Compound	Symmetry	Case	Functional	Remark	Result
m-zirconium dioxide	-	Mn_Zr center, total magnetization (μB): 1 for q = +2, 2 for q = +1	DFT-r2SCAN	the spin is unsure; may be a broken-symmetry spin state; one charge would lose its carrier to a band; the host also self-traps holes; from an extrapolated curve; such barriers missed their lab check, and real ones can be far lower	ΔEb for hole capture, q = +1 (classical, from potential energy curves along the configuration coordinate) 0.27 eV; Marcus-theory energy barrier to hole capture, initial charge +1 0.27 eV
wurtzite GaN	P63mc	As on N's site next to a vacancy of N, net spin 0 μB at charge +3 and 1 μB at charge +2, in a metastable form at charge +2	DFT-HSE06	one charge is never the lowest (negative U); from an extrapolated curve; such barriers missed their lab check, and real ones can be far lower	classical thermal barrier for electron capture from the 1D configuration-coordinate model, starting charge state +3 1.01 eV
α-quartz GeO2	P3121	Al on Ge's site, net spin 2 μB at charge +1 and 1 μB at charge 0, in a metastable form at charge 0	HISS	the carrier changes its orbital on the way; from an extrapolated curve; such barriers missed their lab check, and real ones can be far lower	classical thermal barrier for electron capture from the 1D configuration-coordinate model, starting charge state +1 1.91 eV; ΔEb for hole capture, q = 0 (classical, from potential energy curves along the configuration coordinate) 0.01 eV
sapphire (aluminum oxide)	-	nearest-neighbor V_O–La_Al pair, total magnetization (μB): 1 for q = +3, 0 for q = +2	HISS	such barriers missed their lab check, and real ones can be far lower	ΔEb for hole capture, q = +2 (classical, from potential energy curves along the configuration coordinate) 0.12 eV; Marcus-theory energy barrier to hole capture, initial charge +2 0.12 eV
aluminum nitride	-	nearest-neighbor V_Al–Ga_Al pair, total magnetization (μB): 2 for q = -1, 1 for q = -2	DFT-r2SCAN	from an extrapolated curve; such barriers missed their lab check, and real ones can be far lower	ΔEb for hole capture, q = -2 (classical, from potential energy curves along the configuration coordinate) 1.57 eV
β-gallium(III) oxide	C2/m, no. 12	nearest-neighbor V_O–Li_Ga pair, O site with 3 Ga neighbours at a mean 1.91 Å and Ga site with 6 O neighbours at a mean 2.00 Å, magnetic moment 1 μ_B at q = -1 and 0 μ_B at q = -2, metastable configuration at q = -2	DFT-r2SCAN	one charge is never the lowest (negative U); the host also self-traps holes; from an extrapolated curve; such barriers missed their lab check, and real ones can be far lower	ΔEb for hole capture, q = -2 (classical, from potential energy curves along the configuration coordinate) 0.24 eV
HfZrO4	Pc	W on Hf's site next to interstitial H, net spin 0 μB at charge +3 and 1 μB at charge +2	DD-r2SCAN	the pair isn't bound at some charges; from an extrapolated curve; such barriers missed their lab check, and real ones can be far lower	classical thermal barrier for electron capture from the 1D configuration-coordinate model, starting charge state +3 1.40 eV
monoclinic hafnia	-	nearest-neighbor H_i–V_Hf pair, total magnetization (μB): 0 for q = -1, 1 for q = -2, metastable minimum for q = -2	DFT-r2SCAN	one charge is never the lowest (negative U); one vibration describes it poorly; the host also self-traps holes; from an extrapolated curve; such barriers missed their lab check, and real ones can be far lower	ΔEb for hole capture, q = -2 (classical, from potential energy curves along the configuration coordinate) 0.63 eV; Marcus-theory energy barrier to hole capture, initial charge -2 0.34 eV
4H-silicon carbide	-	nearest-neighbor V_C–P_C pair, hk configuration on C sites, total magnetic moment 0 μ_B for q = +1 and 1 μ_B for q = 0	HISS	one charge is never the lowest (negative U); from an extrapolated curve; such barriers missed their lab check, and real ones can be far lower	classical thermal barrier for electron capture from the 1D configuration-coordinate model, starting charge state +1 0.12 eV
alpha-quartz SiO2	P3221	C on Si's site next to F on O's site, net spin 1 μB at charge 0 and 0 μB at charge -1, in a metastable form at charge -1	DFT-HSE06	it has rearranged away from the named sites; such barriers missed their lab check, and real ones can be far lower	classical thermal barrier for electron capture from the 1D configuration-coordinate model, starting charge state 0 0.05 eV; Marcus barrier for electron capture in charge state 0 0.05 eV
silicon	-	nearest-neighbor Al_Si–Al_Si pair, total magnetization (μB): 1 for q = -1, 0 for q = -2	DFT-r2SCAN	the pair isn't bound at some charges; one charge would lose its carrier to a band; such barriers missed their lab check, and real ones can be far lower	classical thermal barrier for electron capture from the 1D configuration-coordinate model, starting charge state -1 0.07 eV; Marcus barrier for electron capture in charge state -1 0.07 eV; Marcus-theory energy barrier to hole capture, initial charge -2 0.67 eV
anatase (titanium dioxide)	-	Mg_Ti center, total magnetization (μB): 2 for q = +2, 1 for q = +1	HISS	the same atoms are lower as another defect; such barriers missed their lab check, and real ones can be far lower	classical thermal barrier for electron capture from the 1D configuration-coordinate model, starting charge state +2 0.47 eV
gallium arsenide	-	nearest-neighbor V_As–Sn_Ga pair, total magnetization (μB): 0 for q = +2, 1 for q = +1	DFT-HSE06	one charge is never the lowest (negative U); the carrier changes its orbital on the way; from an extrapolated curve; such barriers missed their lab check, and real ones can be far lower	classical thermal barrier for electron capture from the 1D configuration-coordinate model, starting charge state +2 0.01 eV
ZrSiO4	I41/amd	vacancy of Zr, net spin 1 μB at charge -1 and 0 μB at charge -2	DFT-HSE06	one charge is never the lowest (negative U); the carrier changes its orbital on the way; such barriers missed their lab check, and real ones can be far lower	classical thermal barrier for electron capture from the 1D configuration-coordinate model, starting charge state -1 2.21 eV; Marcus-theory energy barrier to hole capture, initial charge -2 0.01 eV
cubic Y2O3	Ia-3	N on O's site, net spin 0 μB at charge +1 and 1 μB at charge 0	DFT-r2SCAN	one charge is never the lowest (negative U); the spin is unsure; the carrier changes its orbital on the way; one vibration describes it poorly; the host also self-traps holes; such barriers missed their lab check, and real ones can be far lower	ΔEb for hole capture, q = 0 (classical, from potential energy curves along the configuration coordinate) 0.43 eV
zinc-blende GaP	F-43m	Ga on P's site, net spin 1 μB at charge -1 and 0 μB at charge -2	DFT-HSE06	such barriers missed their lab check, and real ones can be far lower	classical thermal barrier for electron capture from the 1D configuration-coordinate model, starting charge state -1 0.43 eV; Marcus barrier for electron capture in charge state -1 0.51 eV; Marcus-theory energy barrier to hole capture, initial charge -2 0.79 eV
hexagonal lanthana	-	O_i center, total magnetization (μB): 0 for q = +2, 1 for q = +1, metastable minimum for q = +1	HISS	one charge is never the lowest (negative U); one vibration describes it poorly; from an extrapolated curve; such barriers missed their lab check, and real ones can be far lower	classical thermal barrier for electron capture from the 1D configuration-coordinate model, starting charge state +2 0.02 eV; Marcus barrier for electron capture in charge state +2 0.00 eV
c-indium(III) oxide	-	Ag_In center, In site type: 6 × O at mean 2.19 Å, spin polarization 1 μB at q = +1 and 0 μB at q = 0, metastable minimum used for q = +1	DFT-HSE06	such barriers missed their lab check, and real ones can be far lower	classical thermal barrier for electron capture from the 1D configuration-coordinate model, starting charge state +1 0.30 eV; Marcus barrier for electron capture in charge state +1 0.46 eV
diamond (carbon)	-	nearest-neighbor H_i–N_C pair, total magnetization (μB): 1 for q = +1, 0 for q = 0	HISS	such barriers missed their lab check, and real ones can be far lower	ΔEb for hole capture, q = 0 (classical, from potential energy curves along the configuration coordinate) 1.38 eV; Marcus-theory energy barrier to hole capture, initial charge 0 0.05 eV
hafnon (hafnium silicate)	-	Ti_Hf center, total magnetization (μB): 1 for q = -1, 2 for q = -2	DFT-r2SCAN	from an extrapolated curve; such barriers missed their lab check, and real ones can be far lower	classical thermal barrier for electron capture from the 1D configuration-coordinate model, starting charge state -1 0.07 eV; Marcus barrier for electron capture in charge state -1 0.08 eV
cubic scandia	-	V_Sc center, Sc site surrounded by 6 O atoms averaging 2.12 Å away, m_tot(q = 0) = 1 μB, m_tot(q = -1) = 0 μB	DD-r2SCAN	one charge is never the lowest (negative U); such barriers missed their lab check, and real ones can be far lower	classical thermal barrier for electron capture from the 1D configuration-coordinate model, starting charge state 0 1.20 eV; Marcus barrier for electron capture in charge state 0 1.06 eV; Marcus-theory energy barrier to hole capture, initial charge -1 0.12 eV
monoclinic IGZO	P2/m, no. 10	nearest-neighbor Li_Zn–Li_Zn pair, ordered cations, spin moment of 1 μB in the -1 charge state and 0 μB in the -2 charge state	DFT-HSE06	the pair isn't bound at some charges; such barriers missed their lab check, and real ones can be far lower	classical thermal barrier for electron capture from the 1D configuration-coordinate model, starting charge state -1 0.01 eV
rhombohedral LAO	R-3c, no. 167	V_O center, total magnetization (μB): 0 for q = +2, 1 for q = +1	DD-r2SCAN	such barriers missed their lab check, and real ones can be far lower	classical thermal barrier for electron capture from the 1D configuration-coordinate model, starting charge state +2 0.20 eV; Marcus barrier for electron capture in charge state +2 0.19 eV; ΔEb for hole capture, q = +1 (classical, from potential energy curves along the configuration coordinate) 1.79 eV; Marcus-theory energy barrier to hole capture, initial charge +1 1.47 eV